Computed values

1. SrPdAl6 in P4/mmm, (102) surface: RPBE (remark: on (102), next to Al and Sr) RPBE energy barrier for dissociative chemisorption of H2(g) 0.49 eV, transition-state energy ETS for dissociative adsorption of H2 with the RPBE functional 0.49 eV, RPBE dissociative adsorption energy of H2 (adjacent fragments) -0.31 eV
2. Bi15AlZr8O40 in No. 1: r2SCANh formation enthalpy -2.20 eV atom⁻¹
3. V2MoRu in No. 225: r2SCAN+rVV10 mass per unit volume 9.09 g/cc, decomposition energy (negative if stable) -26 meV atom⁻¹, cohesive energy of the solid 5.95 eV atom⁻¹, N(EF) 0.35 per eV per atom
4. CdGaON in No. 29: r2SCAN+rVV10 formation enthalpy -0.96 eV atom⁻¹
5. Hf4GaC2 in No. 166: r2SCAN formation enthalpy -0.80 eV atom⁻¹
6. LuMnSn2 in Pbam: r2SCAN volume 22.0 Å³/atom
7. HoTaO4 in No. 15: r2SCAN formation enthalpy -3.59 eV atom⁻¹
8. Na2NbI6 in R-3: r2SCAN+rVV10 interlayer slip barrier per unit area 1.89 meV/Å^2, interlayer sliding barrier (at the harder gap if there are two) 1.89 meV/Å^2